cubic Ca3PBr3 in Pm-3m, no. 221 was studied in HSE06, where its ΔE_f equals -1.96 eV/atom.
The (11-20) face of hexagonal SrHOCl in P6_3mc, no. 186 (film 10.3 angstroms in thickness) was studied in PBEsol, where its E_surf equals 0.48 J/m².
The (010) face of orthorhombic intermetallic FePd6Au5 in Cmmm, no. 65 (film 6.0 angstroms in thickness) was studied in HSE06, where its magnetic moment equals 0.41 μB/atom.
The (110) face of tetragonal intermetallic RuIr3 in P4/mmm, no. 123 (film 9.5 angstroms in thickness) was studied in r²SCAN, where its average nearest-neighbour interatomic distance equals 2.629 Å, its slab thickness between the outermost nuclei equals 7.512 Å and its smallest interatomic separation equals 2.598 Å.